Calculated properties

Calculations on wurtzite AlN co-doped with Ca (12.5% of cation sites) and Ge (12.5% of cation sites) (zero pressure, single Al36Ca6Ge6N48 SQS realization, uniform (no nucleation or domain walls) switching through the layered hexagonal structure) with HSE06 on r²SCAN+rVV10 geometries yield a calculated band gap (at the transition state) of 2.97 eV.